{"compound": "In4AlGa3P4As4", "space_group": "P1", "method": "r2SCAN+D3(BJ)", "remark": "doubtful: it includes the strain energy of another functional's geometry", "excess enthalpy over a mechanical mixture of I212121 InGaPAs and I212121 InAlPAs [meV atom⁻¹]": 0.570}